First-principles data

GGA-PBEsol gives the neutral Pt vacancy ($\mathrm{V_{Pt}}$) in Pt1 S1 Te1 [P2$_1$/m] (24-atom simulation cell) an average nearest-neighbor outward relaxation at the defect site of 0.066 Å and a largest host-atom relaxation distance of 0.337 Å.

MS-PBEl gives a (11-20) slab of P1 S2 Y3 [P-3m1] (slab thickness = 7.8 Å) (remark: doubtful: it includes the strain energy of another functional's geometry) a surface energy σ of 1.17 J m-2.

GGA-PBEsol gives ZrV4Ru5 [P4/mmm] a lowest q = 0 optical phonon frequency ν$_{opt}$ (minus sign if imaginary) of 58.44 1/cm.

TASK gives H incorporated on the O sublattice ($\mathrm{H_{O}}$) (site 2 of 5) in Ba2 O6 Sn1 Ti1 [Pmm2] (doped with 4.17% hydrogen) (remark: doubtful: the moment doesn't fit the electron count, so bands are partly filled on this k-mesh) a total spin moment per cell of 0.703 μ_B and a maximum local spin moment of 0.259 μ_B.

SG4 predicts that In substituting for Ga (4-fold site) in Ba2CuGa3Ge4 [C222] (1 in 9) has a DOS within ~0.4 eV of E$_F$ of 0.320 states/eV per atom.

HSE gives Ag incorporated on the Hf sublattice ($\mathrm{Ag_{Hf}}$) in δ-HfN (1-in-27 replacement) (remark: doubtful) a DOS within ~0.4 eV of E$_F$ of 0.216 states/eV per atom.

r2SCAN+SOC gives the (100) surface of Ag4Zn5 [I4/mmm] (4.1 Å film) (remark: doubtful: it includes the strain energy of another functional's geometry) a surface energy σ of 1.07 J m-2.

GGA-PBEsol gives a (0001) slab of hcp Co [P6$_3$/mmc] (slab thickness = 9.9 Å) a ⟨d$_{NN}$⟩ of 2.401 Å, a film thickness (nucleus to nucleus) of 7.841 Å and a smallest interatomic separation of 2.390 Å.